First-principles data

Calculations on Mn2NH2 [C2/m] with r²SCAN yield a maximum local magnetic moment of 3.13 μB, a magnetization of 0.00 T, a Fermi-level spin polarization magnitude of 0.0 % and an E(lowest non-FM order) − E(FM) of -140.4 meV per magnetic atom.
Calculations on FeLi2O3 [R3] with r²SCAN+U yield a ΔEf of -1.79 eV per atom.
Calculations on Co3TiB2 [P6/mmm] with GGA-PBE yield a maximum local magnetic moment of 0.24 μB, a magnetization of 0.00 T, a Fermi-level spin polarization magnitude of 0.0 % and an E(lowest non-FM order) − E(FM) of -1 meV per magnetic atom.
With r²SCAN, we obtain for LiTlF4 [P3] a theoretical density of 7.25 g/cm3, an E_hull (compound itself excluded from the hull) of 61 meV per atom and a cohesive energy of 3.56 eV per atom.
Calculations on MoYN3 [Pna21] with r²SCAN yield a ΔEf of -1.07 eV per atom.
Calculations on NbCoSi [Pnma] with r²SCAN yield a theoretical density of 7.55 g/cm3, an E_hull (compound itself excluded from the hull) of -91 meV per atom, a cohesive energy of 5.97 eV per atom and a Fermi-level density of states of 0.25 per eV per atom.
Calculations on Sc5Rh3S12 [R-3] with r²SCAN yield a ΔEf of -1.56 eV per atom.
Calculations on Sc3Pt2Rb3S10 [Cm] with r²SCAN+rVV10 yield a ΔEf of -1.46 eV per atom.
Calculations on CrMoP [Pnma] with r²SCAN yield a maximum local magnetic moment of 1.93 μB, a magnetization of 0.00 T, a Fermi-level spin polarization magnitude of 0.0 % and an E(lowest non-FM order) − E(FM) of -40 meV per magnetic atom.
Calculations on PdBiO2I [Cmcm] with HSE yield a calculated Eg^dir of 1.94 eV, a theoretical density of 7.66 g/cm3 and an E_hull (compound itself excluded from the hull) of 150 meV per atom.
Calculations on GaHCl2 [C2/c] with r²SCAN+D4 yield a ΔEf of -0.91 eV per atom.
With r²SCAN, we obtain for SnNa2S3 [Cc] a ΔEf of -0.97 eV per atom.